{"compound": "Ga2PN", "space_group": "P4/mmm", "method": "LAK", "electronic DOS in a window of about ±0.2 eV centered on the Fermi energy [states/eV per atom]": 0.399, "⟨vF⟩ [10⁵ m/s]": 5.005}
{"compound": "MgZn2S2Se", "space_group": "I-4m2", "method": "PET-MAD-S 1.6 (machine-learned potential)", "remark": "without LO-TO splitting", "highest phonon wavenumber at q = 0 (without LO–TO splitting) [1/cm]": 365}